Calculated properties

isolated Mo adatom on 2 ML of pseudomorphic Cu on Ir(111) | transition-state theory on RPBE with r2SCAN+rVV10's prefactor (remark: not checked against measurements; the adatom is metastable, as it's lower once it enters or rearranges the surface; functionals disagree on its spin; the added element's arrangement is assumed; only a scale, as the barrier is under 3 kT) | site-to-site jump frequency per path along the easiest direction at 25 °C 2.7e+12 s⁻¹ | site-to-site jump frequency per path along the easiest direction at 100 °C 2.9e+12 s⁻¹ | site-to-site jump frequency per path along the easiest direction at 250 °C 3.1e+12 s⁻¹ | site-to-site jump frequency per path along the easiest direction at 400 °C 3.2e+12 s⁻¹